DFT results

SnPtS4 in P-4m2 / optB88-vdW / E_f -0.54 eV per atom
Mo1 O12 Sc6 in R3̄ / DFT (PBEsol) / E_f -3.31 eV per atom
Co2 Mn5 Ni5 in C2/m / DFT (PBEsol) (remark: doubtful) / E_f -0.01 eV per atom
YHfGe in P4/nmm / optB88-vdW (remark: doubtful: it includes the strain energy of another functional's geometry) / E_f -0.69 eV per atom
Ga6 Mg1 Zr1 in Cm / HSE06 hybrid DFT (remark: doubtful: it includes the strain energy of another functional's geometry) / E_f -0.27 eV per atom
Al2 Co1 O8 Te1 in Cmmm / r2SCAN meta-GGA / E_f -2.07 eV per atom
Ge1 Hf1 O6 Sc2 in P6̄m2 / DFT (PBEsol) / E_f -2.84 eV per atom
W2 Zr3 in I4/mmm / r2SCAN meta-GGA / E_f 0.23 eV per atom
S3 Se1 Ti1 W1 in P3m1 / r2SCAN-L (remark: doubtful: it includes the strain energy of another functional's geometry) / E_f -1.02 eV per atom
In3 Sb1 Te6 in P2₁/m / DFT (PBEsol) / E_f -0.19 eV per atom
Co1 Hf2 Mn3 in R3̄m / DFT (PBEsol) / E_f -0.33 eV per atom
CaMg5InGa in C2/c / r2SCAN meta-GGA / E_f -0.19 eV per atom
Ag1 Nb1 O4 Zn1 in I4̄ / MS-B86bl / E_f -1.59 eV per atom
As1 Cs1 Na2 in R3m / rSCAN (remark: doubtful: it includes the strain energy of another functional's geometry) / E_f -0.45 eV per atom
Pd2 Sb1 Sc1 in Immm / r2SCAN meta-GGA / E_f -0.88 eV per atom
Be1 Pb3 S1 Se3 in Cm / SG4 / E_f -0.44 eV per atom
Ba1 F5 Pd1 in Immm / DFT (PBEsol) / E_f -2.43 eV per atom
Ag1 Cd1 F1 Se1 in P4/nmm / PET-MAD-S 1.6 (machine-learned potential) / E_f -1.05 eV per atom
Sn5OTe4 in R-3m / DFT (PBEsol) / E_f -0.34 eV per atom
Al1 Co1 Mn1 Rh1 in P4̄3m / MACE-MPA-0 (machine-learned potential) / E_f -0.47 eV per atom
Ni3 Ti1 in Pmmn / r2SCAN meta-GGA / E_f -0.41 eV per atom [expt.: Ni3 Ti1 (D024, P63/mmc): formation enthalpy -140 kJ/mol]
Y6FeAs2 in P-62m / DFT-LDA / E_f -0.71 eV per atom
Bi1 K1 S1 Se1 in R3m, ordering with R3m symmetry, 50% of pairs unlike / r2SCAN meta-GGA / E_f -0.92 eV per atom
In2 Ir1 La1 in Cmcm / optB86b-vdW (remark: doubtful: it includes the strain energy of another functional's geometry) / E_f -0.51 eV per atom